First-principles data

crystal & functional & remark & result \\
\hline
GaAs/In0.25Al0.75As0.4375P0.5625 interface grown on GaAs(001) & HSE06+SOC & - & conduction-band offset (In0.25Al0.75As0.4375P0.5625 minus GaAs) 0.067 eV; valence-band offset (GaAs minus In0.25Al0.75As0.4375P0.5625) 0.646 eV; calculated E_g(GaAs) 1.304 eV; calculated E_g(In0.25Al0.75As0.4375P0.5625) 2.017 eV \\
I41/amd MoB(001) on Pnma Sr3SiO(010) & r²SCAN+rVV10 & - & shortest film–substrate distance 2.08 Å; interfacial dipole 2.15 eV \\
Si(111)/Sc5Si3 interface, with Mo segregation & DFT-r2SCAN & - & interfacial energy γ 0.33 J m-2 \\
Nb3W on a-HfO2 & DFT-r2SCAN & a learned potential made the glass & vacuum work function of the electrode cleaved from the insulator 3.809 eV; work of separation with slabs frozen at the interface geometry 3.203 J m-2 \\
β-gallia-type Ga2O3(100)/Mo(110) interface & r²SCAN+rVV10 with HSE06 band edges & - & n-type barrier height 0.04 eV \\
β-Ga2O3(001)/VPt2 interface & r²SCAN with HSE06 band edges & this method failed its lab check & n-type barrier height 0.61 eV; p-type barrier height 3.57 eV \\
SrSn0.75Ti0.25O3/PbZrO3 on Sr0.5Ca0.5Hf0.25Sn0.75O3(001) & a dielectric-dependent hybrid+SOC & this method failed a lab check: barrier for electrons & conduction-band offset (PbZrO3 minus SrSn0.75Ti0.25O3) -0.641 eV \\
I4/mmm Sr3Ti2O7(001) on I4/mmm BaO2(001) & r²SCAN+rVV10 & - & separation work 1.24 J m-2; shortest film–substrate distance 2.39 Å; interfacial dipole -0.84 eV \\
GaP(001)/Ti3Cu4 interface & r²SCAN with HSE06 band edges & this method failed its lab check & n-type barrier height 1.10 eV; p-type barrier height 1.14 eV \\
Pmc21 AlGaN2(010) [wurtzite (10-10)] on top of C2/m HgCdO2(100) & r²SCAN+rVV10 & - & separation work 1.01 J m-2; shortest film–substrate distance 1.92 Å; interfacial dipole 0.29 eV \\
amorphous Er0.6Si0.4O1.7 on Si & r²SCAN with hybrid band edges & a learned potential made the glass; this method failed its lab check; 4f levels left out & CBO (Er0.6Si0.4O1.7 relative to Si) 2.147 eV; VBO (hole barrier) 3.586 eV \\
P4/mmm SrNb4O6(001)/I4/mmm Sr2ZnN2(001) stack & r²SCAN+rVV10 with HSE06 band edges & this method failed a lab check: a barrier's change between two metals on one substrate & n-type barrier height 0.18 eV; p-type barrier height 1.44 eV \\
F-43m InSb(111)A on top of Pnma BaSi2O5(100) & r²SCAN+rVV10 & - & separation work 0.50 J m-2; shortest film–substrate distance 2.31 Å; interfacial dipole 2.04 eV \\
β-AlGaO3/β-Al0.5In0.25Ga1.25O3 interface grown on β-Ga2O3(010) & a dielectric-dependent hybrid+SOC & this method failed a lab check: barrier for holes & valence-band offset (β-AlGaO3 minus β-Al0.5In0.25Ga1.25O3) -0.090 eV \\
Fm-3m Co(100) on top of Pnma SrRuO3(010) & r²SCAN+rVV10 & - & separation work 3.45 J m-2; shortest film–substrate distance 1.90 Å; work function of Co minus that of SrRuO3 -0.30 eV \\
MgSe/InP interface grown on InP(110) & HSE06+SOC & this method failed a lab check: barrier for electrons & conduction-band offset (InP minus MgSe) -0.768 eV \\
F-43m AlAs(110)/C2/c BiO2(100) junction & r²SCAN+rVV10 with HSE06 band edges & - & valence-band offset (AlAs minus BiO2) 0.75 eV; conduction-band offset (AlAs minus BiO2) 0.42 eV \\
I4/mmm Gd2BiO2(103) on top of R-3m LaCuO2(01-12) & r²SCAN+rVV10 & this method failed a lab check: work of separation & separation work 1.09 J m-2 \\
Ti-terminated PbTiO3(100)/Ir(001) interface & r²SCAN+rVV10 & - & interfacial distance 1.71 Å \\
Sr3Ta on a-HfO2 & DFT-r2SCAN & a learned potential made the glass; this method failed a lab check: effective work function on HfO₂ & WF_eff 3.300 eV \\
Cmc21 Si2N2O(010) on top of phosphorene, which rearranged & r²SCAN+rVV10 & this method missed its lab check & out-of-plane static permittivity of the film's bulk crystal 6.12; clamped-ion bulk permittivity of the film material in the film thickness direction 3.27 \\
P63/mmc Zr(0001) on top of Pbcn MgNb2O6(100) & r²SCAN+rVV10 & this method failed a lab check: work of separation & separation work 3.50 J m-2 \\
I4/mmm K2MgH4(001) on top of P-4m2 InGaAs2(100) [zincblende (110)] & r²SCAN+rVV10 & - & separation work 0.49 J m-2; shortest film–substrate distance 1.84 Å; interfacial dipole -3.05 eV \\
CdF2(111)/Mo(110) interface & r²SCAN+rVV10 & this method failed a lab check: a work of adhesion's change between two substrates & ideal work of separation (W_sep) 1.38 J m-2; effective work of adhesion min(W_sep, 2γ_metal) 1.38 J m-2; angle of contact 126 degrees \\